formula, space group, system, method, remark, isotropic ¹⁴N hfcc [MHz], ¹⁴N anisotropic hyperfine constant b (A∥ = a + 2b) [MHz]
wurtzite GaN, P63mc, "Ca_Ga–Mg_Ga pair, charge 0, spin 1, about C1 symmetry, nucleus: N with 2 Ga at 1.93 Å, 1 Mg at 2.09 Å and 1 Ca at 2.23 Å, with the most spin", r2SCAN on HSE06 geometries, in a test radical the isotropic part was over 25% off the all-electron value, 22.3, 17.1
wurtzite AlN, P63mc, "S on N's site next to Zr on Al's site, charge +1, spin 1/2, about Cs symmetry, nucleus: N with 4 Al at 1.96 to 1.98 Å and 1 Zr at 2.42 Å, 2.42 Å from the atom with the most spin", r2SCAN on HSE06 geometries, in a test radical the isotropic part was over 25% off the all-electron value, 0.39, 1.11
cubic BN, -, "Co_B, charge +1, spin 1/2, about Cs symmetry, nucleus: N with 3 B at 1.56 to 1.57 Å and 1 Co at 1.75 Å, 1.75 Å from the atom with the most spin, mean of 2 alike", r2SCAN on HSE06 geometries, in a test radical the isotropic part was over 25% off the all-electron value, -1.57, -2.00